Simulation summary

fluorinated wurtzite-phase ZnO(10-10) carrying 11.9 F/nm², surface Zn atom (bonded to 3 F and O, and to Cl of the adsorbate; 1.3 Å below the adsorbate-free surface's top heavy atom) beside intact adsorbed MoO2Cl2, 0.75 nm⁻² coverage
functional: r2SCAN on r2SCAN+rVV10 geometries
remark: the surface is metastable, as it has a lower form; partly dissociated, with a bond stretched by over 18%; at best metastable, as a reacted form is lower; a bond of the surface opens
Zn Bader charge (ground state): 1.42 e
Bader atomic charge q(Zn) in the core-hole final state, hole charge counted: 2.02 e

Zn adatom on free-standing O-doped 1H-WSe2 monolayer (one upper-face Se replaced by O), adsorbed from below
functional: r2SCAN+rVV10
Zn Bader charge: 0.05 e
μ_Zn (Hirshfeld): 0.00 μB
net magnetic moment (spin): 0.0 μB
shortest Zn-Se distance: 3.44 angstrom

nickel disilicide in Fm-3m, vacancy-mediated zinc diffusion, on the Si sublattice, in a pair with one Si vacancy
functional: r²SCAN
QTAIM charge of Zn in the ground-state configuration: 0.39 e
Zn magnetic moment in the lowest-energy configuration: 0 μB
ΔV_rel (ground state): -10.3 Å3
nearest zinc-nickel separation in the lowest-energy state: 2.42 angstrom
nearest zinc-silicon separation in the lowest-energy state: 2.66 angstrom

titanium disilicide in Cmcm, substitutional zinc impurity at the titanium site
functional: r²SCAN
net Bader charge of zinc: 0.44 e
magnetic moment on the Zn atom: 0 μB
Ω_rel: 4.5 Å3
minimum Zn-Si distance: 2.44 angstrom
minimum Zn-Ti distance: 3.11 angstrom